DFT results

the (110) InSb surface (6.9 Å film) was studied in DFT-HSE06, where its electron affinity χ equals 4.20 eV. Measurements on it find an electron affinity of 4.59 eV (single crystal, (110) face, photoelectric threshold minus gap).
Within DFT (LDA), a neutral Se monovacancy in Bi2O2Se (space group I4/mmm) (25-atom cell, from the pure elements) (remark: doubtful: it includes the strain energy of another functional's geometry) is found to have an energy of formation of 2.87 eV.
Within DFT-PBEsol, B2 CoAl (space group Pm-3m) is found to have a free-carrier plasma energy averaged over all directions of 4.045 eV and a (ρλ)_avg over directions of 17.00 10⁻¹⁶ Ω m².
A neutral Mo monovacancy in a sheet of MoSe2 (36-atom cell) was studied in DFT-PBEsol, where its height difference Δz between the highest and lowest atoms equals 3.334 Å, its mean radial shift ⟨Δr⟩ of the defect's first neighbours (negative if inward) equals -0.064 Å and its largest displacement magnitude among host-lattice atoms equals 0.065 Å.
CuPt-ordered AlGaAs2 was studied in HSEsol, where its calculated minimum direct band gap equals 1.403 eV.
Within SevenNet-l3i5 (machine-learned potential), Se replacing N in rock-salt AlN (1 in 16) is found to have an energy of substitution of 7.42 eV.
Within PW91, a neutral Pt vacancy in pyrite-type PtP2 (space group Pa-3) (24-atom cell, Pt-rich) (remark: doubtful: it includes the strain energy of another functional's geometry) is found to have an energy of formation of 5.89 eV.
Within DFT-PBE, a neutral As interstitial in Ca2AsH (space group P4/mmm) (32-atom cell, from the pure elements) (remark: doubtful: it includes the strain energy of another functional's geometry) is found to have an energy of formation of 1.70 eV.